Computed values

At the r2SCAN+rVV10 level, a bilayer of α-In2Se3 (fourfold side down) on α-In2Se3 (fourfold side up) with its upper layer shifted 1/6 of the cell's long diagonal from AcBbA AcCbA stacking (sites lettered from the bottom, anions in capitals, AcBbA BaAcB is at 1/3) (remark: not checked against measurements) shows an energy relative to AcBbA BaAcB stacking of 45.89 meV per unit cell and an interlayer spacing between the facing atomic planes of 3.329 Å.
According to r2SCAN+rVV10, a bilayer of α-In2Se3-type In2S3 (fourfold side down) on α-In2Se3-type In2S3 (fourfold side up) with its upper layer shifted 1/6 of the cell's long diagonal from AcBbA AcCbA stacking (sites lettered from the bottom, anions in capitals, AcBbA BaAcB is at 1/3) (remark: not checked against measurements; a layer's own planes slip at some shifts, so it may keep its form only by symmetry) has an energy relative to AcBbA BaAcB stacking of 42.74 meV per unit cell and an interlayer spacing between the facing atomic planes of 3.118 Å.